r2SCAN+D3(BJ) predicts that Al incorporated on the W sublattice in 2H-WSe<sub>2</sub> [P6<sub>3</sub>/mmc] (on 1 of 8 sublattice sites) has a substitutional energy of 2.6 eV.

r2SCAN meta-GGA predicts that the (100) surface of ScNb<sub>2</sub>Si<sub>2</sub> [P4/mbm] (10.3 Å thick film) has a nearest-neighbor distance averaged over all atoms of 2.563 Å, a separation of the film's two opposite outermost atomic planes of 8.883 Å and a smallest interatomic separation of 2.427 Å.

WC gives the (100) surface of V<sub>2</sub>AuS<sub>4</sub> [Imm2] (4.7 Å thick film) (remark: doubtful: it includes the strain energy of another functional's geometry) a surface energy of 1.1 J/m^2.

HSE06 hybrid DFT predicts that the (110) surface of Cs2KCrBr6 [Fm-3m] (11.8 Å film) has a largest local magnetic moment (spin contribution) of 3.026 μB.

r2SCAN meta-GGA gives Sb incorporated on the P sublattice (site 2 of 2) in Nb<sub>2</sub>AsP [C2] (on 1 of 9 sublattice sites) an a-axis lattice constant of 4.845 Å, a lattice parameter b of 11.64 Å, a c of 7.657 Å, an average distance from the dopant site to its 6 nearest neighbors of 2.704 Å and a per-atom volume change ΔV/V<sub>0</sub> of 1.700 %.

vdW-DF-cx predicts that CaMgGa<sub>2</sub> [P4/mmm] has a density of states within about 0.4 eV of the Fermi energy of 0.333 states/eV per atom.

B3PW91 predicts that Al incorporated on the Zn sublattice (4-fold site) in Zn<sub>3</sub>Ga<sub>2</sub>Si<sub>3</sub>N<sub>8</sub> [Cmm2] (on 1 of 6 sublattice sites) has a computed energy gap between occupied and unoccupied states of 0.000 eV.

HSEsol predicts that the (0001) surface of Fe<sub>4</sub>Co<sub>3</sub> [R-3m] (5.7 Å thick film) (remark: doubtful) has a spin polarization near E<sub>F</sub> of -20.71 %.

DFT (PBEsol) gives the (010) surface of Cd<sub>3</sub>S<sub>2</sub>Te [Fdd2] (6.4 Å thick film) an IP of 5.7 eV.

r2SCAN meta-GGA gives a neutral Cl vacancy (site 1 of 2) in Na<sub>2</sub>PbCdCl<sub>6</sub> [R3] (30-atom simulation cell) an average outward movement of the atoms coordinating the defect site of -0.050 Å and a maximum host-atom displacement of 0.478 Å.

SevenNet-0 (machine-learned potential) predicts that HfSnO<sub>4</sub> [Cmmm] has an average volume per atom of 13 Å^3/atom.

r2SCAN meta-GGA gives the (110) surface of ScAg4 [I4/m] (4.6 Å film) a work function of 4.1 eV.

DFT (PBEsol) gives S substituting for Sb in Y3Cu3Sb4 [I-43d] (1 in 16) (remark: doubtful) a substitutional energy of -0.1 eV.

Experimentally, bulk PtGe2 (Pnnm) has a band gap of 0 eV (metallic, no gap). optB88-vdW predicts that the (111) surface of PtGe<sub>2</sub> [Fm-3m] (10.4 Å thick film) has a computed E<sub>g</sub> of 0.0 eV.

HSE06 hybrid DFT predicts that V substituting for W in MgWRh6 [P4/mmm] (1 in 4) has a density of states within about 0.4 eV of the Fermi energy of 0.548 states/eV per atom.

BLYP gives neutral O in an interstitial position in V<sub>3</sub>P [Pm-3n] (32-atom simulation cell) (remark: doubtful: the average over energy may be far from the value at the Fermi level itself, and can even change the other way) a density of states within about 0.4 eV of the Fermi energy of 0.661 states/eV per atom.